Simulation summary

Within r2SCAN+rVV10, a neutral Pb atom on Si's site in H:Si(001)-2×1 (2.36 nm² cell) is found to have a Hirshfeld charge of the Pb atom (in the sixth atomic layer) of 0.07 e and a Hirshfeld charge of the Pb atom (in the ninth atomic layer) of 0.07 e.